triclinic Ge15RuTe8Se8(03-2) surface in P1, #1
functional: r2SCAN
remark: may be polar
surface formation energy: 0.24 J/m2

MnFeAl4 in P4/mmm
functional: r2SCAN
spin polarization P of the electric current (P < 0 for minority spin): 0.00 %
smallest principal value of the plasma frequency tensor: 0.50 eV
ωp (maximum over directions): 3.12 eV
resistivity–mean free path product: 32.1 10⁻¹⁶ Ω m²
(ρλ)_min (best transport axis): 21.8 10⁻¹⁶ Ω m²
worst-axis ρλ product: 580.4 10⁻¹⁶ Ω m²

orthorhombic Y-Sn compound Y3Sn4 in Cmcm, #63
functional: r2SCAN
total magnetic moment per atom: 0.00 μB per atom

orthorhombic Ta-Ni-Rh compound Ta2NiRh5 in Pbam, #55
functional: r2SCAN
intrinsic resistivity at 300 K: 19.5 micro-ohm cm